First-principles data

glassy AlF₃, reaction Al* + 3 F* + 3 SiH4(g) → Al vacancy + AlH3(g) + 3 SiH3F(g) at a top Al atom (originally bonded to 5 F), 1.39 nm² slab cell
functional: rev-vdW-DF2//r2SCAN+rVV10
remark: r2SCAN+rVV10 missed its lab check on which materials etch; one site of one small amorphous model
overall reaction energy, normalized per atom removed: 5.49 eV

(100)-oriented β-ZrF₄ surface, reaction Zr* + 4 F* + 4 SiBr4(g) → Zr vacancy + ZrBr4(g) + 4 SiFBr3(g) at a top Zr atom (originally bonded to 6 F), 1.54 nm² slab cell
functional: HSE06-D3(BJ)//r2SCAN+rVV10
remark: r2SCAN+rVV10 missed its lab check on which materials etch
overall reaction energy, normalized per atom removed: 1.89 eV